First-principles data

## ordered PbS0.4Se0.6 (No. 139), (001) biaxial strain, ε∥ = +3%, ε⊥ = 0
r2SCAN meta-GGA results
energy relative to the unstrained cell: 20.71 meV/atom
mean in-plane stress, positive in tension: 3.570 GPa